Simulation summary

When Ga3V12Ge (space group No. 47) is calculated with r2SCAN, the maximum atomic magnetic moment μ_max is 0.56 Bohr magnetons, the magnetization is 0.30 T, the absolute spin polarisation at the Fermi level is 30 % and the energy of the lowest non-ferromagnetic order relative to the ferromagnetic state is 17 meV per magnetic atom.
When Ca5Sb3 (space group P63/mcm) is calculated with r2SCAN+rVV10 (remark: the magnetic order is undecided), the maximum atomic magnetic moment μ_max is 0.07 Bohr magnetons, the magnetization is 0.04 T and the absolute spin polarisation at the Fermi level is 22 %.
When TiNi2Rh (space group P4/mmm) is calculated with r2SCAN, the maximum atomic magnetic moment μ_max is 0.43 Bohr magnetons, the magnetization is 0.17 T, the absolute spin polarisation at the Fermi level is 60 % and the energy of the lowest non-ferromagnetic order relative to the ferromagnetic state is 22 meV per magnetic atom.
When Ga4ZnCo3 (space group No. 47) is calculated with r2SCAN, the maximum atomic magnetic moment μ_max is 1.07 Bohr magnetons, the magnetization is 0.00 T, the absolute spin polarisation at the Fermi level is 0.00 % and the energy of the lowest non-ferromagnetic order relative to the ferromagnetic state is -20 meV per magnetic atom.
We ran r2SCAN on Co4Mn3Ge6 (space group No. 35) and found that its maximum atomic magnetic moment μ_max is 4.00 Bohr magnetons, its magnetization is 0.70 T, its absolute spin polarisation at the Fermi level is 16 % and its energy of the lowest non-ferromagnetic order relative to the ferromagnetic state is 8 meV per magnetic atom.
We ran r2SCAN+U+rVV10 on Mo2NbO6 (space group No. 102) and found that its maximum atomic magnetic moment μ_max is 1.66 Bohr magnetons and its magnetization is 0.00 T.
We ran r2SCAN on BaGd2NiO5 (space group Immm) and found that its maximum atomic magnetic moment μ_max is 6.86 Bohr magnetons, its magnetization is 0.00 T and its energy of the lowest non-ferromagnetic order relative to the ferromagnetic state is -32 meV per magnetic atom.
When hexagonal Laves phase Co2Mg is calculated with r2SCAN, the maximum atomic magnetic moment μ_max is 1.87 Bohr magnetons, the magnetization is 0.94 T, the absolute spin polarisation at the Fermi level is 61 % and the energy of the lowest non-ferromagnetic order relative to the ferromagnetic state is 67 meV per magnetic atom.